[DFT-r2SCAN] Ga5PAs4 (R-3m): density ρ = 6.109 g/cm³, average distance from each atom to its closest neighbor = 2.618 angstrom, a-axis length = 3.716 angstrom, length of lattice vector c = 46.31 angstrom, mean bond length between the Ga site and its 6 nearest neighbours = 2.644 angstrom
[DFT-r2SCAN] orthorhombic TaNb2W5 (Cmcm): density ρ = 16.10 g/cm³, average distance from each atom to its closest neighbor = 2.774 angstrom, a-axis length = 6.419 angstrom, length of lattice vector b = 12.86 angstrom, length of lattice vector c = 6.425 angstrom